Simulation summary

4H-NbSe$_{2}$ [P-6m2, hexagonal]
functional: r²SCAN
electronic DOS in a window of about ±0.4 eV centered on the Fermi energy: 0.721 states/eV per atom

rubidium palladium iodide Rb₂PdI₆ [Fm3̄m, No. 225], (1 1 1) surface plane, 6.4 Å thick film
functional: HSEsol
electron affinity: 5.1 eV